First-principles data

Task: estimate the r2SCAN meta-GGA result for MgZnSn2As4 (I-4).
Answer: lattice constant a 5.965 Å, lattice constant c 11.90 Å, density 4.917 g/cm³, mean distance to the nearest neighbour 2.532 Å, shortest distance from Zn to its first shell of neighbours 2.482 Å and longest distance from Zn to its first shell of neighbours 2.482 Å

Q: What does PET-MAD-S 1.6 (machine-learned potential) give for MgCuZn2 (P63/mmc) (remark: without LO-TO splitting)?
A: The highest zone-center phonon frequency is 289 cm-1.